First-principles data

monoclinic ordered In<sub>0.375</sub>Ga<sub>0.5</sub>Al<sub>0.125</sub>As (Pm, No. 6)
functional: DFT-LDA
formation energy: -0.27 eV/atom

Ba2ZnB2O6 (R-3m)
functional: r²SCAN
formation energy: -2.70 eV/atom

orthorhombic FePtCu (Imm2, No. 44), parallel spin configuration
functional: GGA-PBEsol
length of lattice vector a: 2.677 Å
unit-cell edge length b: 3.658 Å
c-axis length: 7.826 Å
mass per unit volume: 13.63 g/cm^3
mean nearest-neighbour distance: 2.593 Å

triclinic C<sub>9</sub>Cl<sub>5</sub>N (P-1, No. 2)
functional: rVV10
softest optical mode frequency at q = 0 (negative if unstable): 24.22 1/cm

monoclinic CuNCO (P2<sub>1</sub>/m, No. 11), -1.5% biaxial strain parallel to (001)
functional: HSE06+D3
computed band gap: 4.39 eV

tetragonal FeSi<sub>5</sub> (I4/mcm, No. 140), -3% biaxial strain parallel to (001)
functional: r²SCAN+rVV10
mean atomic volume: 12.3 Å³ per atom

tetragonal Y<sub>2</sub>Ni<sub>3</sub>MnGe<sub>4</sub> (P-4m2, No. 115), -0.8% biaxial strain parallel to (001)
functional: GGA-PBEsol
density of states within about 0.2 eV of the Fermi energy: 0.549 states/eV per atom
largest local magnetic moment (spin contribution): 2.447 μB
average in-plane stress (tensile positive): -1.284 GPa

tetragonal K<sub>2</sub>ScH<sub>5</sub> (P4/mmm, No. 123)
functional: GGA-PBEsol
bulk modulus B: 16 GPa

monoclinic C<sub>6</sub>H<sub>10</sub>F<sub>6</sub>N<sub>2</sub>Si (P2/c, No. 13), at 8 GPa
functional: DD-r²SCANH
computed min. direct gap: 6.773 eV

ZrS2 (P63mc)
functional: r²SCAN+rVV10
hole conductivity effective mass (directional harmonic mean): 0.828 m_0

tetragonal Au<sub>7</sub>Al (I4/mmm, No. 139)
functional: EAM (force field)
modulus of rigidity (Hill average): 26.37 GPa
Young's modulus (Voigt–Reuss–Hill average): 74.70 GPa
elastic stiffness c11: 168.6 GPa
elastic stiffness c12: 138.7 GPa
elastic stiffness c13: 139.5 GPa
elastic stiffness c33: 168.9 GPa

tetragonal ordered NaCdAs<sub>0.5</sub>P<sub>0.5</sub> (P-4m2, No. 115)
functional: GGA-PBEsol
formation energy: -0.30 eV/atom